Computed values

Formula	Symmetry	System	Theory	Result
CaAu2GaAl	-	(100)-oriented film, about 8 Å thick, with Mg for the outermost Al	MS-B86bl	calculated energy gap 0.0 eV
Y2CoAl	P4/mmm	Sn substituting for Al, 1 in 8	r²SCAN	ΔE_sub -0.7 eV
PbO2	Pnma	(001) surface, 5.6 Å film	LDA	electron affinity (EA) 7.4 eV
YSc2S3(10-10) surface	P-3m1	12.9 Å film	HSEsol+SOC	workfunction 3.7 eV